Q: What does AM05 give for the (10-11) face of Cu-In compound Cu7In6 (space group R-3m) (8.9 Å film)?
A: The work function is 4.0 eV.